Nb2TaHfN4 (space group P3m1) (lattice fixed to that of TiTaNb2N4) was studied in LAK, where its density of states within about 0.2 eV of the Fermi level equals 0.218 states/eV per atom. TiSnC2 (space group R-3m) (6 GPa) was studied in r²SCAN, where its density of states within about 0.2 eV of the Fermi level equals 0.161 states/eV per atom and its mean Fermi velocity equals 5.045 10⁵ m/s. rock-salt indium(III) phosphide (space group Fm-3m) was studied in GGA-PBE, where its density of states within about 0.2 eV of the Fermi level equals 0.555 states/eV per atom and its mean Fermi velocity equals 7.092 10⁵ m/s. Within SCAN, ZnSiSb2 (space group P3m1) (+3.6% uniaxial strain parallel to [0001]) is found to have a density of states within about 0.2 eV of the Fermi level of 0.294 states/eV per atom. Pt2CuAl6 (space group I4/mmm) (+1.5% biaxial strain in the (001) plane) was studied in GGA-PBE, where its density of states within about 0.2 eV of the Fermi level equals 0.369 states/eV per atom and its mean in-plane stress, positive in tension equals 2.215 GPa. InTlSSe (space group P4/mmm) (biaxially strained by +1.2% in the (100) plane) was studied in PW91, where its density of states within about 0.2 eV of the Fermi level equals 0.543 states/eV per atom, its mean Fermi velocity equals 6.762 10⁵ m/s, its energy relative to the unstrained cell equals 1.733 meV/atom and its mean in-plane stress, positive in tension equals 0.796 GPa. Within rVV10, RuPBr (space group P-6m2) is found to have a density of states within about 0.2 eV of the Fermi level of 0.668 states/eV per atom, a spin polarisation near the Fermi level of -20.38 % and a largest spin moment on one atom of 2.917 μB. CuFe3 (space group Cmmm) was studied in LDA, where its density of states within about 0.2 eV of the Fermi level equals 1.193 states/eV per atom, its spin polarisation near the Fermi level equals 5.08 % and its largest spin moment on one atom equals 1.938 μB. Within revTPSS, WTaSe4 (space group P-6m2) is found to have a density of states within about 0.2 eV of the Fermi level of 0.414 states/eV per atom. Within LDA, In2NP (space group R3m) is found to have a density of states within about 0.2 eV of the Fermi level of 0.127 states/eV per atom. Ni5Fe2Mn3 (space group P4/mmm) (+1.5% biaxial strain in (001), no Poisson relaxation) was studied in GGA-PBE, where its density of states within about 0.2 eV of the Fermi level equals 0.899 states/eV per atom, its spin polarisation near the Fermi level equals -62.07 %, its largest spin moment on one atom equals 3.535 μB, its energy relative to the unstrained cell equals 5.041 meV/atom and its mean in-plane stress, positive in tension equals 4.907 GPa. Within GGA-PBE, Cr3Si (space group Pm-3n) is found to have a density of states within about 0.2 eV of the Fermi level of 0.718 states/eV per atom.